At the r²SCAN level, BaGe4N7Y (P63mc) (T = 600 K) shows a phonon frequency below which 50% of the heat is carried for a grain size of 100 nm of 74 1/cm and a phonon frequency below which 90% of the heat is carried for a grain size of 100 nm of 307 1/cm.

According to r²SCAN, CuKS4Y2 (Cmcm) (T = 600 K) has a phonon frequency below which 50% of the heat is carried for a grain size of 100 nm of 57 1/cm and a phonon frequency below which 90% of the heat is carried for a grain size of 100 nm of 142 1/cm.

At the r²SCAN level, F4MgZn (Pnc2) (T = 300 K) shows a phonon frequency below which 50% of the heat is carried for a grain size of 100 nm of 89 1/cm and a phonon frequency below which 90% of the heat is carried for a grain size of 100 nm of 247 1/cm.

According to r²SCAN, La2MnCuAs2O2 (P-4m2) (at 600 K) has a phonon frequency below which 50% of the heat is carried for a grain size of 100 nm of 73 1/cm and a phonon frequency below which 90% of the heat is carried for a grain size of 100 nm of 365 1/cm.

At the r²SCAN level, Sr5NbN5 (Pbcm) (at 600 K) shows a phonon frequency below which 50% of the heat is carried for a grain size of 100 nm of 55 1/cm and a phonon frequency below which 90% of the heat is carried for a grain size of 100 nm of 172 1/cm.

According to r²SCAN+U, cubic B7BrCr3O13 (T = 600 K) has a phonon frequency below which 50% of the heat is carried for a grain size of 100 nm of 78 1/cm and a phonon frequency below which 90% of the heat is carried for a grain size of 100 nm of 773 1/cm.

At the r²SCAN+rVV10 level, CsDyS2 (P63/mmc) (T = 600 K) shows a phonon frequency below which 50% of the heat is carried for a grain size of 100 nm of 57 1/cm and a phonon frequency below which 90% of the heat is carried for a grain size of 100 nm of 112 1/cm.

At the r²SCAN level, Na2SrP4O12 (P4/nbm) (at 300 K) shows a phonon frequency below which 50% of the heat is carried for a grain size of 100 nm of 92 1/cm and a phonon frequency below which 90% of the heat is carried for a grain size of 100 nm of 502 1/cm.

At the r²SCAN level, CuF6Pt (Cc) (T = 300 K) shows a phonon frequency below which 50% of the heat is carried for a grain size of 100 nm of 61 1/cm and a phonon frequency below which 90% of the heat is carried for a grain size of 100 nm of 173 1/cm.

According to r²SCAN, Ba2O2S2Si (P21/m) (T = 600 K) has a phonon frequency below which 50% of the heat is carried for a grain size of 100 nm of 46 1/cm and a phonon frequency below which 90% of the heat is carried for a grain size of 100 nm of 186 1/cm.

According to r²SCAN, B2MgO7U (Pbcm) (T = 600 K) has a phonon frequency below which 50% of the heat is carried for a grain size of 100 nm of 58 1/cm and a phonon frequency below which 90% of the heat is carried for a grain size of 100 nm of 272 1/cm.

According to r²SCAN, matlockite-type strontium chloride fluoride (P4/nmm) (T = 300 K) has a phonon frequency below which 50% of the heat is carried for a grain size of 100 nm of 86 1/cm and a phonon frequency below which 90% of the heat is carried for a grain size of 100 nm of 238 1/cm.

At the r²SCAN level, Al5CuSe8 (P-42m) (T = 600 K) shows a phonon frequency below which 50% of the heat is carried for a grain size of 100 nm of 48 1/cm and a phonon frequency below which 90% of the heat is carried for a grain size of 100 nm of 111 1/cm.

At the r²SCAN+U level, CaFeNi2O12P3 (Imma) (T = 600 K) shows a phonon frequency below which 50% of the heat is carried for a grain size of 100 nm of 79 1/cm and a phonon frequency below which 90% of the heat is carried for a grain size of 100 nm of 457 1/cm.

At the r²SCAN+U level, Ba3F2Mn2O14V4 (C2/m) (T = 300 K) shows a phonon frequency below which 50% of the heat is carried for a grain size of 100 nm of 55 1/cm and a phonon frequency below which 90% of the heat is carried for a grain size of 100 nm of 327 1/cm.

According to r²SCAN+U, MgMnO6Te (P312) (T = 600 K) has a phonon frequency below which 50% of the heat is carried for a grain size of 100 nm of 111 1/cm and a phonon frequency below which 90% of the heat is carried for a grain size of 100 nm of 278 1/cm.

According to r²SCAN, PdSSn (Pca21) (T = 600 K) has a phonon frequency below which 50% of the heat is carried for a grain size of 100 nm of 61 1/cm and a phonon frequency below which 90% of the heat is carried for a grain size of 100 nm of 107 1/cm.

At the r²SCAN level, O4ScY (Cm) (T = 600 K) shows a phonon frequency below which 50% of the heat is carried for a grain size of 100 nm of 114 1/cm and a phonon frequency below which 90% of the heat is carried for a grain size of 100 nm of 253 1/cm.

At the r²SCAN level, CuHo2O14S2Te2 (P-1) (T = 600 K) shows a phonon frequency below which 50% of the heat is carried for a grain size of 100 nm of 50 1/cm and a phonon frequency below which 90% of the heat is carried for a grain size of 100 nm of 423 1/cm.

At the r²SCAN level, Cu6TaNbS8 (P-4m2) (at 300 K) shows a phonon frequency below which 50% of the heat is carried for a grain size of 100 nm of 49 1/cm and a phonon frequency below which 90% of the heat is carried for a grain size of 100 nm of 78 1/cm.

According to r²SCAN, Ba2Y2O5 (C2/m) (at 300 K) has a phonon frequency below which 50% of the heat is carried for a grain size of 100 nm of 68 1/cm and a phonon frequency below which 90% of the heat is carried for a grain size of 100 nm of 247 1/cm.

According to r²SCAN, double perovskite EuO6RuSr2 (T = 300 K) has a phonon frequency below which 50% of the heat is carried for a grain size of 100 nm of 66 1/cm and a phonon frequency below which 90% of the heat is carried for a grain size of 100 nm of 174 1/cm.

According to r²SCAN, AuCoS2 (R-3m) (T = 300 K) has a phonon frequency below which 50% of the heat is carried for a grain size of 100 nm of 150 1/cm and a phonon frequency below which 90% of the heat is carried for a grain size of 100 nm of 253 1/cm.

At the r²SCAN level, Au3S3Sb (R3c) (T = 600 K) shows a phonon frequency below which 50% of the heat is carried for a grain size of 100 nm of 24 1/cm and a phonon frequency below which 90% of the heat is carried for a grain size of 100 nm of 92 1/cm.